Computed values

With r²SCAN+rVV10, we obtain for Pt₃Ce₃Sb₄ (#220) a formation energy of -1.17 eV per atom.
Calculations on LuTa44B90 (C2/m) (no spin) with r2SCAN yield a formation energy of -0.69 eV per atom.
Calculations on MgAgLiI₄ (#82) with r2SCAN yield a formation energy of -0.99 eV per atom.
Calculations on InCo₂Fe₂ (#166) with r2SCAN yield a formation energy of 0.02 eV per atom.
With r²SCAN+D4, we obtain for GaNd₃C₃ (#176) a formation energy of -0.20 eV per atom.
Calculations on Sr3Bi2O (Pbam) with r²SCAN+rVV10 yield a formation energy of -1.63 eV per atom.
Calculations on Pt₂ErSi (#62) with r2SCAN yield a formation energy of -1.28 eV per atom.
Calculations on MgZnSi2As4 (I-4) with HSEsol yield a formation energy of -0.32 eV per atom.
With r2SCAN, we obtain for GaOsCr₄C₂ (#187) a formation energy of -0.01 eV per atom.
Calculations on Mo₂Dy₅O₁₂ (#12) with r2SCAN yield a formation energy of -3.38 eV per atom.
With r2SCAN, we obtain for Sn₂RuLa (#63) a formation energy of -0.58 eV per atom.
Calculations on Ga₂Ir₂Ac (#129) with r2SCAN yield a formation energy of -0.79 eV per atom.
Calculations on TlMoHf₂ (#123) with PBEsol yield a formation energy of -0.12 eV per atom.
With r2SCAN, we obtain for GaTa₄C₃ (#194) (NSP calculation) a formation energy of -0.66 eV per atom.
Calculations on Pd₃As (#82) with r2SCAN yield a formation energy of -0.37 eV per atom.
Calculations on Nb₂CaO₆ (#200) with r²SCAN+rVV10 yield a formation energy of -3.06 eV per atom. In the lab, Nb2CaO6 (Pbcn) shows a formation enthalpy of -2675.2 kJ/mol (298 K).
Calculations on Hf₄CaSr₃O₁₂ (#123) with HSE06 yield a formation energy of -3.39 eV per atom.
With r2SCAN, we obtain for ZrTi2S (P42/n) a formation energy of -0.88 eV per atom.
With r2SCAN, we obtain for Sb₁₇S₂₇ (#1) a formation energy of -0.23 eV per atom.
With r²SCAN+rVV10, we obtain for CuCd16Sn15As24P8 (P1) a formation energy of -0.14 eV per atom.
Calculations on Al₅ZnTi₄ (#83) with r2SCAN yield a formation energy of -0.43 eV per atom.
Calculations on Ce₂SbTe (#123) with r²SCAN+rVV10 yield a formation energy of -1.56 eV per atom.
With PBEsol, we obtain for Bi₂ZnSr (#139) a formation energy of -0.46 eV per atom.
With r2SCAN, we obtain for TaP (I41md) a formation energy of -1.02 eV per atom.